Calculated properties

## CuAu-I ordered InGaAs2 (P-4m2), S on As's site next to a vacancy of Ga, In and Ga in alternate (001) planes (the real alloy is mostly random), charge -2
r2SCAN results
2-atom average of the Ga net atomic charge (Bader) at 4.3 Å from the defect center: 0.64 e
2-atom average of the In net atomic charge (Bader) at 4.4 Å from the defect center: 0.67 e
2-atom average of the In net atomic charge (Bader) at 5.2 Å from the defect center: 0.68 e
As Bader charge (one atom, 5.2 Å from the defect center): -0.70 e
Ga Bader charge (one atom, 5.3 Å from the defect center): 0.64 e